Simulation summary

| compound | space group | case | theory | remark | result |
|---|---|---|---|---|---|
| trigonal La6Co2Pd | P-31m | P-31m order with 33% unlike pairs | BEEF-vdW | - | volume 32.1 Å³ per atom |
| orthorhombic CaPb2Te3 | Immm | on the lattice of CaSn2Te3 | DFT (r2SCAN) | - | transverse speed of sound in a polycrystal 1.957 km/s; elastic Debye temperature 202.8 K |
| trigonal Y3NiCd2 | P-3m1 | - | MACE-MPA-0 (machine-learned potential) | - | elastic constant C44 27.52 GPa; Poisson's ratio (Hill average) 0.308; longitudinal speed of sound in a polycrystal 3.946 km/s; transverse speed of sound in a polycrystal 2.078 km/s; elastic Debye temperature 239.7 K |
| RhCo5 | P-62m | - | MACE-MPA-0 (machine-learned potential) | - | elastic constant C44 74.51 GPa; Poisson's ratio (Hill average) 0.304; longitudinal speed of sound in a polycrystal 5.830 km/s; transverse speed of sound in a polycrystal 3.095 km/s; elastic Debye temperature 455.4 K |
| orthorhombic NbW3C4 | Fmm2 | - | PET-OMat-S (machine-learned potential) | - | volume 10.8 Å³ per atom |
| tetragonal Mn2NiAl3 | P4/mmm | - | DFT (r2SCAN) | - | volume 12.9 Å³ per atom |
| triclinic Te2O3F2 | P-1 | +3.6% uniaxial strain along [100], other dimensions held | rev-vdW-DF2 | - | median energy of the optical transitions 6.335 eV; energy relative to the unstrained cell 1.687 meV/atom; uniaxial stress, positive in tension 1.507 GPa |
| orthorhombic ThTeF2 | Pmmn | - | DFT (PBEsol) | - | elastic Debye temperature 270.3 K |
| Ir2TiGa | Fm-3m | - | PET-MAD-S 1.6 (machine-learned potential) | - | energy of formation -0.84 eV per atom |
| CuAlSTe | I212121 | - | WC | - | mean electron mass 0.21 electron masses |
| trigonal K3Cl2Br | P-3m1 | - | DFT (PBEsol) | without LO-TO splitting | top optical phonon 176 cm⁻¹ |
| monoclinic Ag7Cu3 | C2/m | at 8 GPa | DFT (PBEsol) | - | density of states within about 0.2 eV of the Fermi level 0.252 states/eV per atom |